| formula | system | method | remark | result |
|---|---|---|---|---|
| thermal ALD of IrSi on Si-terminated IrSi(011) (axes b < a < c) from IrCp(CO)2, then SiH4, then H2 | doses: 10 Pa for 2 s then 100 Pa for 10 s then 100 Pa for 10 s, with 5 s purges | a mean-field microkinetic model on rev-vdW-DF2 (worse than guessing on published processes) | this model missed its lab check; growth from the precursor alone may be false; the precursor already loosens a ligand as it lands; the model has no sink for the precursor's carbon, so any that stays limits growth; no growth of IrSi, with solid SiC favoured; that may be false, as this functional puts deposition too far uphill; not yet steady | net growth per cycle (GPC) of Ir at 200 °C 0.011 atoms/nm²; net growth per cycle (GPC) of Si at 200 °C 0.018 atoms/nm² |
| Ge | lattice vacancy, at the measured lattice, charge -2, spin 1, about C3v symmetry, nucleus: Ge with 4 Ge at 2.46 to 2.52 Å, 4.44 Å from the atom with the most spin, mean of 3 alike | r2SCAN on HSE06 geometries | the ground state is unsure; probably depends on the cell's size; sensitive to the k-mesh; the isotropic part lacks core polarization | isotropic hyperfine coupling A_iso of the ⁷³Ge nucleus -3.93 MHz; ⁷³Ge dipolar hyperfine constant T (A∥ = a_iso + 2T) -0.54 MHz |
| gas-phase reaction WH6 + NH3 → WH5(NH2) + H2 | - | transition-state theory on ωB97M-V//PBE0-D3(BJ) | not checked against measurements; the reactants first form a complex; the barrier from the reactants' complex may be much higher | log10 of the rate per molecule in s⁻¹ at a co-reactant partial pressure of 100 Pa and 200 °C 3.3; log10 of the rate per molecule in s⁻¹ at a co-reactant partial pressure of 100 Pa and 300 °C 3.3; log10 of the rate per molecule in s⁻¹ at a co-reactant partial pressure of 100 Pa and 400 °C 3.3 |
| 4H-SiC with SiO₂ films on its polar faces | O atom (bonded to 2 Si at 1.61 Å with an angle of 160°; 3.1 Å from the defect's centre; 4.1 Å into the amorphous SiO2 from the interface at the Si face (0001) of 4H-SiC) at a C dangling bond (backed by three Si, a C adatom over a second-layer C) with added F (charge 0; 1.1 Å into the amorphous SiO2 from the interface at the Si face (0001) of 4H-SiC) in a stack | HSE06 ΔSCF | atoms' shifts narrowly missed their lab check; one small model of the interface | O 1s core-level shift with respect to the mean binding energy in the interior of a-SiO₂ without the defect -0.38 eV |
| a shorted capacitor of tetragonal (P4mm) BaTiO3 (001) between SrO-ended SrRuO3(001) electrodes | 17 cation planes thick, ending in TiO2, cubic perovskite SrRuO3 strained to fit the film, abrupt single-domain model, with Hf in place of all the outermost cations at its top interface, at the bottom electrode | spin-polarized r2SCAN+rVV10 on geometries relaxed without spin | the same calculation in r2SCAN+rVV10 missed its lab check; includes any change in the interface's bonding | ferroelectric modulation of the electron barrier height (polarisation away from minus towards the electrode) 0.82 eV |
| TiN(001)–amorphous HfO₂–TiN(001) junction with O added at an areal density of 5.2 nm⁻² | interstitial O (4.3 Å into the amorphous HfO2 from the electrode's outer plane; nearest its centre are O at 0.0 Å, Hf at 1.9 Å and Hf at 1.9 Å) in a stack | PBEsol on r2SCAN geometries | atoms' shifts narrowly missed their lab check; one small model of the interface; the stack has a lower, rebuilt form; includes a wider rearrangement of the stack; atoms move off their sites | defect-induced chemical shift of the hafnium 4f binding energy (initial state, one atom, lower-valued of 2 environments at 1.9 Å from the defect centre) -0.71 eV; initial-state Hf 4f core-electron binding energy shift (ΔCEBE) induced by the defect on one atom lying 1.9 Å from its centre, the higher in value of 2 classes at that radius -0.22 eV; initial-state O 1s binding energy shift due to the defect, for a single atom 2.5 Å from the defect centre -0.76 eV; initial-state O 1s binding energy shift due to the defect, for a single atom 2.8 Å from the defect centre -0.34 eV; defect-induced chemical shift of the oxygen 1s binding energy (initial state, one atom, lower-valued of 2 environments at 2.9 Å from the defect centre) -0.21 eV; initial-state O 1s core-electron binding energy shift (ΔCEBE) induced by the defect on one atom lying 2.9 Å from its centre, the higher in value of 2 classes at that radius -0.13 eV |
| aqueous Zr(OH)₃-OZr(OH)₃ + HCl reaction (Zr–O cleavage, ZrO₂ cluster model) | via initial addition of the incoming ligand to the metal, 1 M etchant as a preformed complex, 3 added explicit waters | ωB97M-V/C-PCM//B3LYP-D4 | this method missed its lab check; includes the metal's uptake of water; the metal may hold too few waters; forms with a further bridge, which can be much lower, were left out | ΔG_RC relative to isolated reactants (T = 25 °C) -138.1 kJ/mol; Gibbs free energy of the first transition state (Zr-Cl bond formation) relative to the separated reactants at 25 °C -121.5 kJ/mol; ΔG of the intermediate vs. separated reactants (bond intact, new ligand other than H2O on the metal, 25 °C) -171.7 kJ/mol; ΔG(isolated reactants → transition state 2) for cleavage of the Zr–O bond at 25 °C -115.9 kJ/mol; Gibbs free energy of the product complex relative to the separated reactants at 25 °C -128.4 kJ/mol |
| first-order saddle point on the gas-phase ligand-exchange pathway from WOCl₄ + AlH(CH₃)₂ to WH(O)Cl₃ + Al(CH₃)₂Cl | step 2 of the 2-step singlet mechanism | ωB97X-D3(BJ) | - | r_W–Cl (bond cleaved in the reaction) 3.21 Å; Mayer bond order for the tungsten–chlorine bond that undergoes cleavage in the reaction 0.18; r_Al–H (bond cleaved in the reaction) 1.86 Å; Mayer bond order for the aluminum–hydrogen bond that undergoes cleavage in the reaction 0.18; W-H internuclear distance for the bond formed in going from reactants to products 1.75 Å; MBO(W–H) for the bond formed during the reaction 0.69 |